r2SCAN meta-GGA predicts that the NbZr11K2Te8 (0 1 0) surface in Pmma, orthorhombic (alternate slab termination) has a surface energy σ of 0.3 J/m^2.

RPBE predicts that the InCu2Gd2 (0 0 1) surface in P4/mbm, tetragonal has a RPBE dissociative adsorption energy of CH4 (adjacent fragments) of -0.34 eV.